K<sub>2</sub>O<sub>9</sub>Ti<sub>4</sub> (C2/m), (100) surface by r2SCAN meta-GGA => ionization potential 4.39 eV
MgSnAsP (I212121) by r2SCAN meta-GGA => modulus of rigidity (G) 27 GPa, modulus of elasticity 71 GPa
Bi<sub>2</sub>ClLuO<sub>4</sub> (P4/mmm) by RPA on RPBE's orbitals, for r2SCAN's lowest face => surface energy γ (RPA) 0.49 J/m2
MgSe<sub>3</sub>Zn<sub>2</sub> (Cc) by TASK => calculated E<sub>g</sub>^dir − E<sub>g</sub> (TASK) 0.00 eV